| Compound | Symmetry | System | Method | Remark | Result |
|---|---|---|---|---|---|
| NbMo4 | I4/m | Hf substituting for Nb, 1 in 5 | HSE06 | doubtful: it includes the strain energy of another functional's geometry | substitution energy 0.3 eV |
| tetragonal CuRu2Sc3 | P4/mmm | - | HSE06 | - | theoretical bandgap energy 0.0 eV |
| Fe4CoPd2Ni | P4/mmm | neutral N interstitial, 32-atom cell | HSE06 | - | cell spin magnetic moment 63.77 μ_B; maximum local spin moment 3.399 μ_B |
| rhombohedral C6Si5Ti | R3 | point defect v_Si× (site 1 of 3), 48-atom cell | PBEsol | - | cell spin magnetic moment 2 μ_B; maximum local spin moment 0.376 μ_B |